First-principles data

Heusler MnCo₂Sn, Ge replacing Mn, on 1 of 8 sublattice sites
functional: PBEsol+DMFT
largest lasting moment of a d shell in the paramagnet: 3.537 μB
largest instantaneous moment of a d shell: 3.688 μB

LiBaSr3B3N6 (R-3m)
functional: PET-OMAD-S (machine-learned potential)
elastic Debye temperature: 469.2 K

tetragonal PtAgCu₂ (#123), (110)-oriented surface, 3.9 Å thick
functional: rev-vdW-DF2
remark: doubtful
work function: 5.29 eV

orthorhombic CuSbSe (#62), (010)-oriented surface, 8.2 Å thick
functional: HSE06
calculated band gap: 0.00 eV

tetragonal YCuBC (#129), (100)-oriented surface, 7.1 Å thick
functional: r²SCAN+rVV10
calculated band gap: 0.00 eV

In3GaAl3N7 (R3m), neutral In vacancy (site 3 of 3), 42-atom cell
functional: r2SCAN
mean outward shift of the defect site's first shell of neighbours: 0.044 Å
largest shift of a host atom: 0.181 Å

rhombohedral NiSe (#166), freestanding sheet, 3L
functional: r²SCAN+D3(BJ)
mean distance to the nearest neighbour: 2.301 Å
height between the outermost atoms: 15.24 Å
mean spacing of the layers: 6.022 Å

trigonal Ga₃Al₃AsSb₅ (#156), neutral Ga on the Sb site (site 1 of 5), pure-element reservoirs, 36-atom supercell
functional: r2SCAN
defect formation energy: 1.56 eV

Ta2Mo3CrC6 (P3m1)
functional: r2SCAN
lattice constant a: 2.929 Å
lattice constant c: 16.78 Å

tetragonal Rh₅Al (#123)
functional: r2SCAN
lattice constant a: 2.746 Å
lattice constant c: 10.83 Å
density: 11.01 g/cm³
mean distance to the nearest neighbour: 2.613 Å
shortest distance between two atoms: 2.550 Å

YbPd2Si, (010) film, about 10 Å thick
functional: r2SCAN
remark: doubtful: the average over energy may be far from the value at the Fermi level itself, and can even change the other way
density of states within about 0.2 eV of the Fermi level: 2.556 states/eV per atom

tetragonal SnCd₂HgSe₄ (#82)
functional: WC
remark: doubtful: it includes the strain energy of another functional's geometry
energy of mixing from SnHg3Se4 and SnCd3Se4 in the I-42m structure: 1.901 meV/atom

trigonal ordered In₀.₃₇₅Ga₀.₆₂₅Se₀.₇₅S₀.₂₅ (#156), neutral S on the Se site (site 1 of 6), pure-element reservoirs, 48-atom supercell
functional: rVV10
defect formation energy: -0.39 eV

tetragonal SrHN (#107), (110)-oriented surface, 10.6 Å thick
functional: HSE06
surface energy: 0.19 J/m²

V2O3 (R-3)
functional: HSE06
net moment: 0.80 μB per atom

orthorhombic FeCo₂SiGe (#51)
functional: OFR2
remark: doubtful: it includes the strain energy of another functional's geometry
energy of mixing from FeCo2Ge2 and FeCo2Si2 in the Pmma structure: 13.50 meV/atom

trigonal LaYGa₂Al₂ (#164)
functional: r²SCAN+SOC
calculated band gap: 0.00 eV

trigonal ordered LaAgSi₀.₅Sn₀.₅ (#156), (112̄0)-oriented surface, 7.0 Å thick
functional: SG4
remark: doubtful: it includes the strain energy of another functional's geometry
surface energy: 1.20 J/m²

Ni2AgCuAl6 (P3m1), (11-20) surface, 6.2 Å film
functional: r2SCAN
mean distance to the nearest neighbour: 2.422 Å
distance between the film's outermost nuclei: 4.530 Å
shortest distance between two atoms: 2.354 Å

tetragonal BeZnGe₂N₄ (#82), Sn replacing Ge (site 2 of 2), on 1 of 10 sublattice sites
functional: HSE06
remark: doubtful: it includes the strain energy of another functional's geometry
substitution energy: 1.29 eV

trigonal ordered TiMoS₃.₅Te₀.₅ (#156), neutral Mo on the Ti site (6-fold site), supercell of 36 atoms
functional: v2-sregTM
remark: doubtful
net spin moment of the cell: 2.821 μB

ScTiNi (P-62m), Hf substituting for Ti, 1 in 9
functional: BEEF-vdW
remark: doubtful: it includes the strain energy of another functional's geometry
substitution energy: 0.09 eV

β-Ni₂P₂O₇, (110)-oriented surface, 5.0 Å thick
functional: PBEsol+SOC
remark: not the ground state; doubtful: it includes the strain energy of another functional's geometry
surface energy: 0.60 J/m²

tetragonal Li₂O (#136), (001)-oriented surface, 4.6 Å thick
functional: SCAN
electron affinity: 1.82 eV

monoclinic ordered Ta₀.₅Nb₀.₅P (#5), Ti replacing Ta (site 2 of 2), 16.7% Ti doping
functional: r2SCAN
lattice constant a: 4.709 Å
lattice constant b: 11.43 Å
lattice constant c: 7.442 Å
mean distance from the doped site to its 6 nearest neighbours: 2.520 Å
change in volume per atom: -0.116 %

trigonal Fe₂Rh₃Cu (#164)
functional: PBEsol
remark: without LO-TO splitting
top optical phonon: 254 cm⁻¹

Ti2NbRh3 (P4/mmm), (110) surface, 6.2 Å film
functional: optB88-vdW
work function: 4.47 eV

SrPb2Ti3O9 (Pm), neutral O vacancy (site 6 of 9), 30-atom cell
functional: evGW0@r²SCAN
calculated gap between filled and empty levels: 2.300 eV

IrNi3B2 (C2/m)
functional: r²SCAN+rVV10
energy of formation: -0.22 eV per atom

hexagonal TiCu₃Al₂ (#194), (101̄0)-oriented surface, 7.1 Å thick
functional: EAM (force field)
surface energy: 1.43 J/m²

cubic Ti₃In (#221), (111)-oriented surface, 4.7 Å thick
functional: PBEsol
surface energy: 1.79 J/m²

monoclinic ordered Ga₀.₄Al₀.₆As (#5), neutral Al vacancy (site 2 of 2), supercell of 40 atoms
functional: r2SCAN
net spin moment of the cell: 3 μB
largest spin moment on one atom: 0.315 μB